Simulation summary

We ran DFT (r2SCAN) on an In atom (bonded to 6 O; 3.85 Å from the defect) at an O vacancy with one H 2.1 Å away (charge -1; as H on metal; the missing O was bonded to 2 Ga and 1 Zn; the metals nearest to the vacant site are Ga at 1.4 Å, Ga at 1.4 Å, Zn at 2.1 Å, In at 3.1 Å and Zn at 3.1 Å) in amorphous 1:1:2 indium-gallium-zinc oxide (remark: such values missed their lab check, which had only other elements; a learned potential made the glass; metals trap two of the electrons, and in HSE06 such forms are almost never as stable as charge +1) and found that its quadrupole coupling C_Q of ¹¹⁵In is 311 MHz and its field-gradient asymmetry η is 0.36.
We ran LAK on r²SCAN geometries on an In atom (bonded to 5 O; 3.77 Å from the defect) at an O vacancy (charge +2; the missing O was bonded to 2 In and 2 Zn; nearest metals Zn at 2.0 Å, In at 2.2 Å, Zn at 2.3 Å, In at 2.4 Å and In at 3.6 Å) in In-Zn-O in the amorphous phase (In:Zn at. ratio 2:1) (remark: such values missed their lab check, which had only other elements; a learned potential made the glass; includes a lasting rearrangement of the glass) and found that its quadrupole coupling C_Q of ¹¹⁵In is 183 MHz.
We ran r²SCAN with semicore states on an In atom (bonded to 6 O at 2.06 to 2.40 Å) in In-Zn-O in the amorphous phase (In:Zn at. ratio 1:2) (defect-free, quenched sample 5) (remark: such values missed their lab check, which had only other elements; a learned potential made the glass) and found that its quadrupole coupling C_Q of ¹¹⁵In is -97 MHz.
We ran DFT (r2SCAN) on an In atom (bonded to 6 O; 3.83 Å from the defect) at an O vacancy (charge 0; the missing O was bonded to 4 In; nearest metals In at 2.0 Å, In at 2.1 Å, In at 2.3 Å, In at 2.8 Å and In at 3.4 Å) in glassy In2O3 (remark: such values missed their lab check, which had only other elements; a learned potential made the glass; the structure isn't a minimum in HSE06; it may ionize in a larger cell) and found that its quadrupole coupling C_Q of ¹¹⁵In is 182 MHz and its field-gradient asymmetry η is 0.61.
We ran LAK on r²SCAN geometries on an In atom (bonded to 5 O; 3.93 Å from the defect) at an O vacancy with one H 2.3 Å away (charge -1; as H on metal; the missing O was bonded to 1 In and 2 Ga; the metals nearest to the vacant site are Ga at 1.5 Å, Zn at 1.6 Å, Zn at 2.3 Å, Ga at 2.5 Å and Ga at 3.0 Å) in glassy InGaZnO4 (remark: such values missed their lab check, which had only other elements; a learned potential made the glass; metals trap two of the electrons, and in HSE06 such forms are almost never as stable as charge +1) and found that its quadrupole coupling C_Q of ¹¹⁵In is 209 MHz.
When an In atom (with a share of the trapped electrons; neighbours O at 2.12, 2.23, 2.36 and 2.37 Å; nearest metal Zn at 2.66 Å; 3.88 Å from the defect) at an O vacancy with one H 6.0 Å away (charge -1; as H on metal; the missing O was bonded to 1 In and 2 Ga; the metals nearest to the vacant site are In at 2.0 Å, Zn at 2.3 Å, Ga at 2.5 Å, Ga at 3.0 Å and In at 3.1 Å) in amorphous 2:3:1 indium-gallium-zinc oxide is calculated with HSE06 on r²SCAN geometries (remark: such values missed their lab check, which had only other elements; a learned potential made the glass; it may ionize in a larger cell; metals trap two of the electrons, and in HSE06 such forms are almost never as stable as charge +1), the quadrupole coupling C_Q of ¹¹⁵In is -242 MHz and the field-gradient asymmetry η is 0.62.
When an In atom (with a share of the trapped electrons; neighbours O at 2.14, 2.29, 2.37 and 2.49 Å; H at 2.03 Å; nearest metal Ga at 2.77 Å; 1.65 Å from the defect) at an O vacancy holding one H (charge -1; as H on metal; the missing O was bonded to 1 In and 2 Ga; nearest metals In at 1.7 Å, Ga at 1.9 Å, Ga at 2.4 Å, In at 3.2 Å and Ga at 3.4 Å) in amorphous In-Ga oxide (In:Ga = 2:1) is calculated with DFT (r2SCAN) (remark: such values missed their lab check, which had only other elements; a learned potential made the glass; it may ionize in a larger cell; metals trap two of the electrons, and in HSE06 such forms are almost never as stable as charge +1), the quadrupole coupling C_Q of ¹¹⁵In is -236 MHz and the field-gradient asymmetry η is 0.77.
We ran LAK on r²SCAN geometries on an In atom (bonded to 6 O; 3.94 Å from the defect) at interstitial H (charge -1; as H on metal; nearest metals In at 1.8 Å, In at 2.7 Å, Zn at 2.9 Å, In at 2.9 Å and Zn at 3.5 Å) in In-Zn-O in the amorphous phase (In:Zn at. ratio 1:1) (remark: such values missed their lab check, which had only other elements; a learned potential made the glass; the structure isn't a minimum in HSE06; usually not the lowest form at this charge) and found that its quadrupole coupling C_Q of ¹¹⁵In is -401 MHz.
When an In atom (bonded to 5 O; 3.65 Å from the defect) at an O vacancy (charge +2; the missing O was bonded to 2 In, 1 Ga and 1 Zn; nearest metals Ga at 1.6 Å, Zn at 2.1 Å, In at 2.6 Å, In at 2.8 Å and Zn at 3.4 Å) in amorphous 2:1:2 indium-gallium-zinc oxide is calculated with LAK on r²SCAN geometries (remark: such values missed their lab check, which had only other elements; a learned potential made the glass), the quadrupole coupling C_Q of ¹¹⁵In is -266 MHz.
We ran HSE06 on r²SCAN geometries on an In atom (bonded to 5 O; 3.92 Å from the defect) at interstitial H (charge -1; as H on metal; nearest metals In at 1.8 Å, In at 1.9 Å, In at 2.1 Å, Zn at 3.1 Å and In at 3.4 Å) in amorphous In-Zn oxide (In:Zn = 5:1) (remark: such values missed their lab check, which had only other elements; a learned potential made the glass; the structure isn't a minimum in HSE06; usually not the lowest form at this charge) and found that its quadrupole coupling C_Q of ¹¹⁵In is -304 MHz.
When an In atom (bonded to 6 O at 2.10 to 2.30 Å) in amorphous 2:1:3 indium-gallium-zinc oxide (defect-free, quenched sample 3) is calculated with r²SCAN with semicore states (remark: such values missed their lab check, which had only other elements; a learned potential made the glass), the quadrupole coupling C_Q of ¹¹⁵In is -157 MHz.
When an In atom (bonded to 5 O; 2.87 Å from the defect) at interstitial H (charge +1; as a hydroxyl; nearest metals Ga at 2.5 Å, In at 2.6 Å, Ga at 2.6 Å, In at 2.7 Å and In at 2.9 Å) in In-Ga-O in the amorphous phase (In:Ga at. ratio 1:2) is calculated with HSE06 on r²SCAN geometries (remark: such values missed their lab check, which had only other elements; a learned potential made the glass), the quadrupole coupling C_Q of ¹¹⁵In is 231 MHz.
We ran r²SCAN with semicore states on an In atom (bonded to 6 O at 2.10 to 2.38 Å) in In-Ga-O in the amorphous phase (In:Ga at. ratio 1:1) (defect-free, quenched sample 5) (remark: such values missed their lab check, which had only other elements; a learned potential made the glass) and found that its quadrupole coupling C_Q of ¹¹⁵In is 194 MHz.
We ran DFT (r2SCAN) on an In atom (bonded to 6 O; 3.46 Å from the defect) at an O vacancy with two H 2.1 and 4.1 Å away (charge +2; as one H on metal and a hydroxyl; the missing O was bonded to 1 In and 2 Ga; the metals nearest to the vacant site are Ga at 2.4 Å, In at 2.5 Å, Ga at 2.6 Å, In at 3.2 Å and In at 3.3 Å) in amorphous 3:2:1 indium-gallium-zinc oxide (remark: such values missed their lab check, which had only other elements; a learned potential made the glass) and found that its quadrupole coupling C_Q of ¹¹⁵In is -310 MHz and its field-gradient asymmetry η is 0.40.
We ran DFT (r2SCAN) on an In atom (with a share of the trapped electrons; neighbours O at 2.08, 2.12, 2.19, 2.20 and 2.34 Å; nearest metal Ga at 3.07 Å; 2.19 Å from the defect) at an O vacancy with one H 4.4 Å away (charge -1; as H on metal; the missing O was bonded to 3 In; the metals nearest to the vacant site are In at 1.5 Å, In at 2.2 Å, Ga at 2.5 Å, In at 2.7 Å and In at 3.5 Å) in amorphous 3:1:2 indium-gallium-zinc oxide (remark: such values missed their lab check, which had only other elements; a learned potential made the glass; it may ionize in a larger cell; metals trap two of the electrons, and in HSE06 such forms are almost never as stable as charge +1; includes a lasting rearrangement of the glass) and found that its quadrupole coupling C_Q of ¹¹⁵In is -282 MHz and its field-gradient asymmetry η is 0.42.
We ran LAK on r²SCAN geometries on an In atom (bonded to 4 O; 3.60 Å from the defect) at interstitial H (charge -1; as H on metal; nearest metals Ga at 1.6 Å, Ga at 1.8 Å, Ga at 2.8 Å, In at 3.0 Å and Ga at 3.2 Å) in amorphous 1:2:1 indium-gallium-zinc oxide (remark: such values missed their lab check, which had only other elements; a learned potential made the glass; usually not the lowest form at this charge) and found that its quadrupole coupling C_Q of ¹¹⁵In is -210 MHz.